First-principles data

r²SCAN predicts that hexagonal YRh2Si (P63/mmc) has a bulk modulus of 168 GPa.

r²SCAN gives monoclinic AlTi2O5 (C2/m) a bulk modulus of 198 GPa.

PBEsol predicts that cubic Cu3TiTe4 (P-43m) has a bulk modulus of 34 GPa.

r2SCAN+rVV10 gives rhombohedral Hf2Te3 (R-3) a bulk modulus of 62 GPa.

r²SCAN predicts that tetragonal Sc5Se4 (I4/m) has a bulk modulus of 63 GPa.

r2SCAN+rVV10 predicts that monoclinic RhGeAs (P21/c) has a bulk modulus of 151 GPa.

r2SCAN+rVV10 predicts that CH2ON4 (P41212) has a bulk modulus of 15 GPa.

r2SCAN+rVV10 predicts that orthorhombic Cd2ZnTe2Se (Cmc21) has a bulk modulus of 49 GPa.

r²SCAN predicts that monoclinic Zr6C2N (C2/m) has a bulk modulus of 131 GPa.

r²SCAN gives orthorhombic LiCaTa2O6F (Imma) a bulk modulus of 140 GPa.

r²SCAN predicts that CdCr2Te4 (Fd-3m) has a bulk modulus of 54 GPa.

r²SCAN predicts that monoclinic Sc2Hf3N4 (C2/m) has a bulk modulus of 204 GPa.

r²SCAN predicts that tetragonal TcCoSi4 (I4/mcm) has a bulk modulus of 194 GPa.

r²SCAN predicts that hexagonal HfTi3 (P63/mmc) has a bulk modulus of 114 GPa.

r²SCAN predicts that rhombohedral SrHf(BO3)2 (R-3) has a bulk modulus of 112 GPa.

r²SCAN gives trigonal ZnTaO3 (P-31m) a bulk modulus of 90 GPa.